First-principles data

With PBE, we obtain for Be₂F₆Zn in C222, #21 a computed bandgap of 5.96 eV.
Calculations on the GaSb(110) surface (thickness t = 6.5 Å) with HSE06 yield an ionization potential of 4.89 eV. As measured, it has an ionisation energy of 4.76 eV (single crystal, (110) face, photoelectric threshold).